Calculated properties

| formula | symmetry | case | functional | remark | result |
|---|---|---|---|---|---|
| Sn2GeSi | C2/m, no. 12 | - | r2SCAN meta-GGA | - | volume 28.0 Å³/atom |
| Cu2P | Fm-3m | (111) surface, 9.4 Å film | r2SCAN meta-GGA | - | mean distance to the nearest neighbour 2.307 Å; distance between the film's outermost nuclei 7.042 Å; shortest distance between two atoms 2.246 Å |
| CeNiGa | P-62m | neutral Ga vacancy, 27-atom cell, from the pure elements | MACE-MPA-0 (machine-learned potential) | - | formation energy 2.11 eV |
| MgCaSe2 | Amm2, no. 38 | - | DD-r2SCANH | - | theoretical band gap 3.61 eV |
| stannite-type copper cadmium tin selenide | - | Mn_Cu, 25% Mn doping | DFT-LDA | doubtful: the moment doesn't fit the electron count, so bands are partly filled on this k-mesh | net spin moment of the cell 4.126 μB; largest spin moment on one atom 3.643 μB |
| AlGaAs2 | Imm2, no. 44 | - | PET-OMAD-S (machine-learned potential) | - | volume 18.5 Å³/atom |
| GaHfF5 | C2/c, no. 15 | - | HSE06 hybrid DFT | - | theoretical widest gap near the Fermi level 5.144 eV; theoretical gap between filled and empty levels 5.144 eV |
| MgTiPd | P4/nmm | - | HSE06 hybrid DFT | - | density of states within about 0.4 eV of the Fermi level 0.465 states/eV per atom |
| Hg4CdSe2Te3 | F222, no. 22 | Bi_Te (next to 4 Hg), on 1 of 9 sublattice sites | HSE06 hybrid DFT | doubtful: it includes the strain energy of another functional's geometry | substitution energy 1.66 eV |
| AlSr2BaO4F | I4/mcm, no. 140 | Bi_Sr, on 1 of 8 sublattice sites | DD-r2SCANH | - | theoretical gap between filled and empty levels 3.265 eV; net spin moment of the cell 1 μB; largest spin moment on one atom 0.458 μB |
| MoPd12 | Im-3 | (001) surface, 7.3 Å film | WC | doubtful: it includes the strain energy of another functional's geometry | surface energy 2.03 J/m2 |
| ZnPd6Co | P4/mmm, no. 123 | neutral V_Zn, 32-atom cell, μ_i = μ_i(pure element) | DFT (PBEsol) | - | formation energy 2.63 eV |
| Hf3S4Se2 | - | sheet | HSE06 hybrid DFT | - | theoretical widest gap near the Fermi level 1.824 eV; theoretical gap between filled and empty levels 1.824 eV |
| MgGeAs2 (magnesium germanium arsenide) | I-42d, no. 122 | P_Ge, on 1 of 8 sublattice sites | r2SCAN meta-GGA | - | substitution energy 1.39 eV |
| Ta2NiSe6 | C2/m, no. 12 | sheet, 2-layer | HSE06+D3(BJ) | - | density of states within about 0.2 eV of the Fermi level 0.148 states/eV per atom |
| SnPdNi3Ag | R3m, no. 160 | - | r2SCAN meta-GGA | - | density of states within about 0.4 eV of the Fermi level 1.021 states/eV per atom |
| PdMg2 | I4/mcm, no. 140 | - | DFT (PBEsol) | without LO-TO splitting | highest zone-center phonon 286 cm-1 |
| Mo3Zr2Ge4 | P21/c, no. 14 | - | vdW-DF2 | doubtful: it includes the strain energy of another functional's geometry | formation energy -0.10 eV/atom |
| WSTe | F-43m, no. 216 | (001)-oriented surface, 10.2 Å thin film | r2SCAN meta-GGA | - | theoretical band gap 0.00 eV |
| AlInS2 | I4/mcm, no. 140 | neutral Al_i, 32-atom host supercell | DFT (PBEsol) | - | density of states within about 0.4 eV of the Fermi level 0.140 states/eV per atom |
| Al6MoZr | P4/mmm, no. 123 | neutral V_Mo, 32-atom cell, μ_i = μ_i(pure element) | r2SCAN meta-GGA | - | formation energy 1.63 eV |
| IrAg2CuAl4 | P3m1 | - | PET-OMat-S (machine-learned potential) | - | formation energy -0.28 eV/atom |
| Y3GeTe2 | C2/m, no. 12 | Hf_Y (site 2 of 2), on 1 of 18 sublattice sites | r2SCAN meta-GGA | - | density of states within about 0.4 eV of the Fermi level 0.341 states/eV per atom |
| AlAg2Au5 | Pbam, no. 55 | - | EAM (force field) | without LO-TO splitting | highest zone-center phonon 227 cm-1 |